P on C's site next to interstitial C in 4H-SiC in P63mc (on the hexagonal site of C, net spin 0 μB at charge +1 and 1 μB at charge 0) was studied in DFT-r2SCAN (remark: may be a broken-symmetry spin state; it has rearranged away from the named sites; such values missed their lab check), where its photoluminescence linewidth at 0 K for recombination of a valence-band hole with the defect in charge state 0 equals 0.33 eV.